Calculated properties

MgSiSb2 (I-42d); r2SCAN; E_form -0.12 eV/atom
MgZr₂ (R3̄m); r2SCAN; calculated band-gap energy 0.00 eV
CuHg₂GaS₄ (I4̄2m); r2SCAN (remark: doubtful: the gap is so narrow that the bands may be inverted); effective mass of electrons 0.05 m_0
LaScAl₄ (F4̄3m), 1 + 1 superlattice; WC; calculated band-gap energy 0.00 eV
La₂Y₂PTeSe₂ (Pm), 1 + 1 superlattice; BEEF-vdW; DOS within ~0.4 eV of EF 0.494 states/eV per atom
AgCuAlGaSe₂Te₂ (C2), 1 + 1 superlattice; HSE06; calculated density 5.391 g cm⁻³; mean nearest-neighbor separation 2.510 angstrom; cell parameter a 8.489 angstrom; length of lattice vector b 11.58 angstrom; lattice constant c 5.969 angstrom; conventional-cell β 134.3 degrees
LaAu2Sn2 (P4/nmm); OFR2 (remark: doubtful: it includes the strain energy of another functional's geometry); E_form -0.65 eV/atom
Cr₃Co (Pm3̄n); MACE-MPA-0 (machine-learned potential); K0 153 GPa